Calculated properties

Compound  Symmetry  Theory  Result
monoclinic CeNa$_{2}$Cs$_{2}$S$_{4}$  No. 12  r2SCAN+rVV10  EFG tensor eigenvalue V$_{zz}$ for Cs -4.33 ×10²¹ V/m²; η$_{Q}$(Cs) 0.53; absolute value of the nuclear quadrupole coupling constant of cesium 0.359 MHz; Cs NQR frequency ν$_{NQR}$ (highest line) 0.075 MHz; EFG tensor eigenvalue V$_{zz}$ for Na 0.53 ×10²¹ V/m²; η$_{Q}$(Na) 0.22
CsAg2VO4  I-42m  r²SCAN  EFG tensor eigenvalue V$_{zz}$ for Cs -2.10 ×10²¹ V/m²; η$_{Q}$(Cs) 0.00; absolute value of the nuclear quadrupole coupling constant of cesium 0.174 MHz; Cs NQR frequency ν$_{NQR}$ (highest line) 0.037 MHz; EFG tensor eigenvalue V$_{zz}$ for Ag 9.51 ×10²¹ V/m²; η$_{Q}$(Ag) 0.00
Tl6SeS2  P31m  r2SCAN+rVV10  EFG tensor eigenvalue V$_{zz}$ for Se -6.25 ×10²¹ V/m²; η$_{Q}$(Se) 0.00; EFG tensor eigenvalue V$_{zz}$ for S -0.99 ×10²¹ V/m²; η$_{Q}$(S) 0.00; absolute value of the nuclear quadrupole coupling constant of sulfur 1.66 MHz; S NQR frequency ν$_{NQR}$ (highest line) 0.831 MHz
orthorhombic AlCr$_{6}$V$_{5}$  No. 71  r²SCAN  EFG tensor eigenvalue V$_{zz}$ for Al -0.12 ×10²¹ V/m²; η$_{Q}$(Al) 1; absolute value of the nuclear quadrupole coupling constant of aluminum 0.421 MHz; Al NQR frequency ν$_{NQR}$ (highest line) 0.112 MHz
trigonal NdCeCs$_{2}$S$_{4}$  No. 164  r2SCAN+rVV10  EFG tensor eigenvalue V$_{zz}$ for Cs -15.3 ×10²¹ V/m²; η$_{Q}$(Cs) 0.00; absolute value of the nuclear quadrupole coupling constant of cesium 1.27 MHz; Cs NQR frequency ν$_{NQR}$ (highest line) 0.271 MHz
monoclinic CdCu$_{2}$Te$_{3}$O$_{8}$Cl$_{2}$  No. 13  r2SCAN+U+rVV10  EFG tensor eigenvalue V$_{zz}$ for Cu -12.1 ×10²¹ V/m²; η$_{Q}$(Cu) 0.14; absolute value of the nuclear quadrupole coupling constant of copper 64.5 MHz; Cu NQR frequency ν$_{NQR}$ (highest line) 32.3 MHz; EFG tensor eigenvalue V$_{zz}$ for Cd 4.28 ×10²¹ V/m²; η$_{Q}$(Cd) 0.80
orthorhombic UCdBa$_{2}$S$_{5}$  No. 36  r2SCAN+rVV10  EFG tensor eigenvalue V$_{zz}$ for Cd 16.1 ×10²¹ V/m²; η$_{Q}$(Cd) 0.50
SrLaGaO4  Cmcm  r²SCAN  EFG tensor eigenvalue V$_{zz}$ for Sr -4.85 ×10²¹ V/m²; η$_{Q}$(Sr) 0.19; absolute value of the nuclear quadrupole coupling constant of strontium 35.8 MHz; Sr NQR frequency ν$_{NQR}$ (highest line) 5.95 MHz; EFG tensor eigenvalue V$_{zz}$ for La -13.1 ×10²¹ V/m²; η$_{Q}$(La) 0.14
trigonal IrTlRbF$_{6}$  No. 163  r²SCAN  EFG tensor eigenvalue V$_{zz}$ for F 17.6 ×10²¹ V/m²; η$_{Q}$(F) 0.06
CsCePo2  R-3m  r2SCAN+rVV10  EFG tensor eigenvalue V$_{zz}$ for Cs -7.38 ×10²¹ V/m²; η$_{Q}$(Cs) 0.00; absolute value of the nuclear quadrupole coupling constant of cesium 0.612 MHz; Cs NQR frequency ν$_{NQR}$ (highest line) 0.131 MHz; EFG tensor eigenvalue V$_{zz}$ for Po 0.55 ×10²¹ V/m²; η$_{Q}$(Po) 0.12
CoCr2SeS3  Imm2  r²SCAN  EFG tensor eigenvalue V$_{zz}$ for Se 3.17 ×10²¹ V/m²; η$_{Q}$(Se) 0.06
tetragonal ScY$_{4}$Te$_{5}$  No. 87  r2SCAN+rVV10  EFG tensor eigenvalue V$_{zz}$ for Y -0.76 ×10²¹ V/m²; η$_{Q}$(Y) 0.41; EFG tensor eigenvalue V$_{zz}$ for Sc 1.17 ×10²¹ V/m²; η$_{Q}$(Sc) 0.00; absolute value of the nuclear quadrupole coupling constant of scandium 6.25 MHz; Sc NQR frequency ν$_{NQR}$ (highest line) 1.34 MHz